Q: What does r2SCAN give for a sheet of HfSSe?
A: The mean distance to the nearest neighbour is 2.584 Å, the height between the outermost atoms is 2.974 Å, the lattice constant a is 3.703 Å and the mean distance from the Hf site to its 6 nearest neighbours is 2.606 Å.

Task: estimate the HSE06+D3 result for HfZrTiSe$_6$ (#149) (+1.5% (0001) biaxial strain, out-of-plane dimension fixed).
Answer: mean distance to the nearest neighbour 2.600 Å, shortest distance from Zr to its first shell of neighbours 2.684 Å and longest distance from Zr to its first shell of neighbours 2.684 Å

Task: estimate the r2SCAN result for Ti3Nb2V2N7 (R3m) (+2.25% biaxial strain in the (0001) plane, other dimensions held).
Answer: mean distance to the nearest neighbour 2.138 Å, shortest distance from V to its first shell of neighbours 2.081 Å and longest distance from V to its first shell of neighbours 2.149 Å

Task: estimate the r2SCAN result for WCo$_4$NiSi$_9$ (#160) ([1-100] axis strained by -3.6%, remaining dimensions unchanged).
Answer: mean distance to the nearest neighbour 2.254 Å, shortest distance from Ni to its first shell of neighbours 2.284 Å and longest distance from Ni to its first shell of neighbours 2.462 Å

Task: estimate the PBEsol result for Cd5SnS5Te (P3m1) (on the lattice of Pb5SnS5Te).
Answer: mean distance to the nearest neighbour 2.562 Å and mean distance from the Cd site to its first shell of neighbours 2.978 Å

Q: What does r2SCAN+D3(BJ) give for rhombohedral arsenic (+2.4% (0001) biaxial strain, out-of-plane dimension fixed)?
A: The mean distance to the nearest neighbour is 2.549 Å, the shortest distance from As to its first shell of neighbours is 2.549 Å and the longest distance from As to its first shell of neighbours is 2.549 Å.

Task: estimate the r2SCAN+D3(BJ) result for Ga$_5$Al$_3$Te$_3$Se$_5$ (#156) (applied [11-20]–[1-100] shear of +3.6%).
Answer: mean distance to the nearest neighbour 2.487 Å, shortest distance from Ga to its first shell of neighbours 2.414 Å and longest distance from Ga to its first shell of neighbours 2.620 Å

Q: What does HSE06 give for scheelite SrWO4 (I41/a) (+3% uniaxial strain along [110], other dimensions held)?
A: The mean distance to the nearest neighbour is 1.922 Å, the shortest distance from O to its first shell of neighbours is 1.787 Å and the longest distance from O to its first shell of neighbours is 1.788 Å.

Task: estimate the r2SCAN result for MoRu$_2$ (#12) ([100] axis strained by +3%, remaining dimensions unchanged).
Answer: mean distance to the nearest neighbour 2.663 Å, shortest distance from Ru to its first shell of neighbours 2.654 Å and longest distance from Ru to its first shell of neighbours 2.884 Å

Q: What does HSE06 give for Mg$_2$LaZnAs$_3$ (#194) (in the unit cell of Mg$_2$LaZnP$_3$)?
A: The mean distance to the nearest neighbour is 2.573 Å and the mean distance from the As site to its first shell of neighbours is 2.530 Å.

Task: estimate the r2SCAN result for AgTi4 (R-3m) (on the lattice of AgAl4).
Answer: mean distance to the nearest neighbour 2.765 Å and mean distance from the Ti site to its 12 nearest neighbours 2.834 Å

Task: estimate the HSE06+D3 result for La$_2$GeBr$_2$ (#164) (applied [1-100]–[11-20] shear of +2.25%).
Answer: mean distance to the nearest neighbour 3.061 Å, shortest distance from Br to its first shell of neighbours 3.084 Å and longest distance from Br to its first shell of neighbours 3.096 Å

Task: estimate the r2SCAN result for IrO3 (R-3c) (+2% biaxial strain in the (11-20) plane, other dimensions held).
Answer: mean distance to the nearest neighbour 1.922 Å, shortest distance from O to its first shell of neighbours 1.919 Å and longest distance from O to its first shell of neighbours 1.930 Å

Task: estimate the r2SCAN result for RuNiAl$_2$ (#123) (+3% (100) biaxial strain, out-of-plane dimension fixed).
Answer: mean distance to the nearest neighbour 2.560 Å, shortest distance from Ni to its first shell of neighbours 2.560 Å and longest distance from Ni to its first shell of neighbours 2.609 Å

Task: estimate the PBEsol result for FeGaO$_3$ (gallium ferrite) (#194) (spiral order, spins rotating in 90° steps).
Answer: mean distance to the nearest neighbour 1.950 Å

Task: estimate the PBEsol result for FeZn$_3$O$_4$ (#38) (spiral order, spins rotating in 120° steps).
Answer: mean distance to the nearest neighbour 1.952 Å